Computed values

[r2SCAN] Ca3YMg4 (P4/mmm): interband ε2 at 0.5 eV = 58, interband ε2 at 0.75 eV = 24, interband ε2 at 1 eV = 15, interband ε2 at 1.25 eV = 13, interband ε2 at 1.5 eV = 11, interband ε2 at 2 eV = 9.5